Simulation summary

According to PBEsol+DMFT, CuAlF$_{6}$ (copper aluminum fluoride) in P$\bar{3}$, No. 147 ((0001) in-plane biaxial strain of -0.8%) has a computed band gap of 4.36 eV.
At the DFT-PBEsol level, Ba$_{6}$Ni$_{5}$O$_{15}$ (barium nickel oxide) in R32, No. 155 (pressurized to 6 GPa) shows a computed band gap of 0.00 eV.
According to DFT-HSE06, SnZr$_{4}$C$_{2}$Sb in P$\bar{6}$m2, No. 187 (pressurized to 3 GPa) has a computed band gap of 0.00 eV.
At the BEEF-vdW level, Hf$_{5}$Pt$_{3}$ intermetallic in P4/mmm, No. 123 shows a computed band gap of 0.00 eV.
At the GLLB-SC level, As$_{2}$O$_{3}$ in R3m, No. 160 (uniaxial strain ε = -2% along [1$\bar{1}$00]) shows a computed band gap of 5.49 eV. Experiment gives unstrained As2O3 (monoclinic, P21/c) a band gap of 4.0 eV.
According to vdW-DF-cx, PtIn$_{3}$ intermetallic in I4/mmm, No. 139 has a computed band gap of 0.00 eV.
At the AM05 level, Mn$_{2}$AlPt intermetallic in P4/mmm, No. 123 (remark: not the ground state) shows a computed band gap of 0.00 eV.
At the DFT-HSE06 level, RbTlF$_{2}$ (rubidium thallium fluoride) in Amm2, No. 38 shows a computed band gap of 4.24 eV.
According to DFT-HSE06, Co$_{2}$Pt$_{7}$ intermetallic in Fmmm, No. 69 has a computed band gap of 0.00 eV.
According to DFT-PBEsol, CdGe2 in R-3m has a computed band gap of 0.00 eV.
According to HSE03, Ce$_{2}$Ru$_{2}$Al$_{2}$C (cerium ruthenium aluminum carbide) in C2/m, No. 12 has a computed band gap of 0.00 eV.
At the r2SCAN+D3(BJ) level, ReW$_{2}$S$_{6}$ (rhenium tungsten sulfide) in Cm, No. 8 shows a computed band gap of 0.00 eV.
According to CAM-B3LYP, TeAsI in P2$_{1}$/m, No. 11 ((100) in-plane biaxial strain of +2.4%, no out-of-plane cell relaxation) has a computed band gap of 3.52 eV.
According to revPBE0, AgH$_{4}$C$_{2}$N$_{3}$O$_{2}$ in P2$_{1}$/c, No. 14 has a computed band gap of 4.63 eV.
According to GW (G0W0@HSE06), MgBeZn$_{4}$S$_{6}$ (magnesium beryllium zinc sulfide) in Cm, No. 8 (uniaxial strain ε = +2% along [100]) has a computed band gap of 4.43 eV.
According to DFT-HSE06, AgInSe$_{2}$ (silver indium selenide) in P4$_{2}$/m, No. 84 (+1% [100] uniaxial strain, lateral dimensions fixed) has a computed band gap of 3.22 eV. Experimentally, unstrained AgInSe2 (chalcopyrite, I-42d) has a band gap of 1.24 eV.